Simulation summary

Task: estimate the DFT (LDA) result for K3Na3O2S (space group Cm, No. 8).
Answer: formation energy referenced to the P-31m phases of K6O2S and Na6O2S -11.94 meV/atom